DFT results

Calculations on a sheet of Zr2Se3Te with LDA yield an E<sub>vac</sub> − E<sub>CBM</sub> of 5.27 eV.